Simulation summary

At the DFT-r2SCAN level, monoclinic LiCoTiSe3 (No. 11) shows a total magnetic moment per atom of 0.00 μ_B/atom.

At the DFT-r2SCAN level, rhombohedral MnRh4Ge2 (No. 166) shows a total magnetic moment per atom of 0.00 μ_B/atom.

According to DFT-r2SCAN, monoclinic Ca2MgPt2In3 (No. 8) has a maximum ρλ over the transport axes of 27.0 ×10⁻¹⁶ Ω m².

According to DFT-r2SCAN, tetragonal AgAu7Ga2 (No. 139) has an interband imaginary permittivity ε″ at 0.5 eV of 86, an interband imaginary permittivity ε″ at 0.75 eV of 54, an interband imaginary permittivity ε″ at 1 eV of 41, an interband imaginary permittivity ε″ at 1.25 eV of 21, an interband imaginary permittivity ε″ at 1.5 eV of 11 and an interband imaginary permittivity ε″ at 2 eV of 4.4.

According to r2SCAN+rVV10, In6IrSe2S (P1) has a Se 4p-band center vs. E_F (occupied states) of -3.24 eV, an occupation n_3p per S atom of 4.6 and a S 3p-band center vs. E_F (occupied states) of -4.01 eV.

At the DFT-r2SCAN level, tetragonal NiIr3 (No. 139) shows a DOS at the Fermi level of 1.00 per eV per atom.

According to DFT-r2SCAN, orthorhombic Ca2RuO4 (No. 61) has an average Ca Bader charge of 1.58 e, an average Ru Bader charge of 1.80 e and an average O Bader charge of -1.24 e.

According to DFT-r2SCAN, RbO2H2F (P-421m) has a bulk modulus of 24 GPa.